DFT results

According to harmonic transition-state theory on rev-vdW-DF2, the reaction N2H4* → 2 NH2* on Mo(321) (remark: this method missed its lab check on barriers) has a log10 k_fwd (s⁻¹) at 200 °C of 12.6, a log10 k_fwd (s⁻¹) at 300 °C of 12.8, a log10 k_fwd (s⁻¹) at 400 °C of 12.9, a log10 of the reverse reaction rate per site in s⁻¹ at unit coverages and 300 °C of -18.5 and a log₁₀ of the surface reaction probability per collision from the gas phase at 300 °C of 0.0.
At the harmonic transition-state theory on RPBE//rev-vdW-DF2 level, the reaction N2H4* + O* → NH2NH* + OH* on Ru(0001) precovered with 9.8 O per nm² (simulation cell of 1.02 nm² in the surface plane) (remark: the layer rearranges into a higher form than its reference, and a lower one may exist) shows a log₁₀(k_1/s⁻¹), forward step, per site with θ = 1 for each adsorbed reactant, T = 200 °C of 4.0, a log₁₀(k_1/s⁻¹), forward step, per site with θ = 1 for each adsorbed reactant, T = 300 °C of 5.5, a log₁₀(k_1/s⁻¹), forward step, per site with θ = 1 for each adsorbed reactant, T = 400 °C of 6.6 and a log10 of the reverse reaction rate per site in s⁻¹ at unit coverages and 300 °C of 4.5.
At the harmonic transition-state theory on rev-vdW-DF2 level, the surface reaction CHCCHCHCHC_ads → CHCCH_ads + CHCHC_ads over Rh(211) (remark: this method missed its lab check on barriers) shows a log10 k_fwd (s⁻¹) at 200 °C of 0.0, a log10 k_fwd (s⁻¹) at 300 °C of 2.4, a log10 k_fwd (s⁻¹) at 400 °C of 4.0 and a log10 of the reverse reaction rate per site in s⁻¹ at unit coverages and 300 °C of 2.3.